Calculated properties

When Re on Si's site in zinc-blende SiGe (space group F-43m) (an ordered alloy, charge -1) is calculated with r²SCAN (remark: such values missed their lab check; one k-point can split like atoms by about 0.3 eV), the Ge 2p binding-energy shift from the defect-free crystal in the initial-state approximation (average of 4 atoms 2.4 Å from the defect center) is -0.90 eV.
When the point defect Rh_Ge in diamond-cubic germanium (using measured cell parameters, net charge -1) is calculated with r²SCAN (remark: such values missed their lab check; one k-point can split like atoms by about 0.3 eV), the initial-state Ge 2p BE shift vs. pristine bulk (one atom at 2.3 Å from the defect center, lower-valued of 2 distinct environments there) is -0.70 eV, the initial-state ΔE_B(Ge 2p) w.r.t. perfect crystal (avg. of 2 atoms at r = 2.3 Å from defect center, higher-valued of 2 site types at this r) is -0.34 eV, the initial-state ΔBE(Ge 2p) vs. defect-free crystal (single atom at r = 2.4 Å from defect center) is -0.94 eV, the initial-state ΔE_B(Ge 2p) w.r.t. perfect crystal (avg. of 2 atoms at r = 3.8 Å from defect center, lower-valued of 2 site types at this r) is -0.28 eV, the initial-state ΔE_B(Ge 2p) w.r.t. perfect crystal (avg. of 2 atoms at r = 3.8 Å from defect center, higher-valued of 2 site types at this r) is -0.18 eV and the Ge 2p binding-energy shift from the defect-free crystal in the initial-state approximation (average of 2 atoms 3.9 Å from the defect center) is -0.19 eV.
When the point defect V_O in α-quartz germanium dioxide (space group P3121) (net charge 0 e) is calculated with r²SCAN (remark: such values missed their lab check), the initial-state ΔBE(Ge 2p) vs. defect-free crystal (single atom at r = 3.5 Å from defect center) is 0.05 eV, the initial-state ΔBE(Ge 2p) vs. defect-free crystal (single atom at r = 3.6 Å from defect center) is 0.01 eV, the initial-state ΔBE(O 1s) vs. defect-free crystal (single atom at r = 3.6 Å from defect center) is 0.00 eV, the initial-state ΔBE(O 1s) vs. defect-free crystal (single atom at r = 5.2 Å from defect center) is 0.09 eV and the initial-state ΔBE(O 1s) vs. defect-free crystal (single atom at r = 5.4 Å from defect center) is -0.08 eV.